Calculations on the CH$_{3}$C(O)O adsorbate on Ru(10-11) with RPBE//rev-vdW-DF2 (remark: the same calculation in rev-vdW-DF2 missed its lab check) yield a ΔE$_{f}$ (vs. CH$_{4}$(g), H$_{2}$O(g), H$_{2}$(g)) of 1.83 eV.

Calculations on Mo(CH3C(CH2)(CH3)N)((CH3)3CN)Cl2 adsorbed on Mo(110) precovered with 6.8 N per nm² (1.75 nm² cell) with rev-vdW-DF2 (remark: this method missed its lab check on clean surfaces; the surface itself rearranges; the layer rearranges into a higher form than its reference, and a lower one may exist) yield an E$_{form}$ (ref. Mo(s), CH$_{4}$(g), NH$_{3}$(g), HCl(g), H$_{2}$(g)) of 2.27 eV and a coverage-induced change in adsorption energy from the clean surface (positive if weaker) of 2.52 eV.

With RPBE//rev-vdW-DF2, we obtain for CH$_{2}$CH$_{2}$OH(ads) on Cl-precovered Rh(111) with an Cl areal density of 6.0 × 10^14 cm⁻² (1.01 nm² cell) (remark: the same calculation in rev-vdW-DF2 missed its lab check on clean surfaces) a ΔE$_{f}$ (vs. CH$_{4}$(g), H$_{2}$O(g), H$_{2}$(g)) of 2.94 eV and a coverage-induced change in adsorption energy from the clean surface (positive if weaker) of 0.31 eV.

Calculations on the CH$_{3}$CH$_{2}$CH adsorbate on Ir(111) with optB88-vdW//rev-vdW-DF2 (remark: the same calculation in rev-vdW-DF2 missed its lab check) yield a formation energy referenced to gas-phase CH$_{4}$ and H$_{2}$ of 1.63 eV.

Calculations on O interstitial in amorphous InGaZnO$_{4}$ (cooling rate 3 K/ps) (at a site where it rests at charge 0 as a peroxide ion, with O bonded to In at 2.19 Å, In at 2.22 Å, Zn at 2.26 Å, and O bonded to Ga at 2.10 Å, Zn at 2.11 Å, Fermi level at the conduction band minimum, against ½O2) with r2SCAN (remark: a learned potential made the glass; not checked against measurements, and a related check on crystals missed; one site in one model) yield a formation energy in charge state 0 of 0.79 eV and a formation energy in charge state -2 of -0.86 eV.

Calculations on SiF2I adsorbed on Ru/Si-terminated CsCl-type RuSi(110) with RPBE//rev-vdW-DF2 (remark: the same calculation in rev-vdW-DF2 missed its lab check) yield a formation energy with HF(g), SiH$_{4}$(g), HI(g) and H$_{2}$(g) as reference species of -3.75 eV.

With rev-vdW-DF2, we obtain for CH$_{3}$NC(CH$_{2}$)NCH$_{3}$ on the Si-terminated (111) surface of CoSi$_{2}$ (remark: this method missed its lab check) a ΔE$_{f}$ (vs. CH$_{4}$(g), NH$_{3}$(g), H$_{2}$(g)) of 3.60 eV.